{"formula": "Cr diffusion along the Σ9 (221)[1-10] symmetric tilt grain boundary in fcc Au", "xc": "PBEsol", "remark": "the same calculation in r2SCAN missed its lab check; may depend on the cell's width", "Cr interstitial(cy) migration barrier along [1-10] [eV]": 0.67, "Cr interstitial(cy) migration barrier along [11-4] [eV]": 0.67}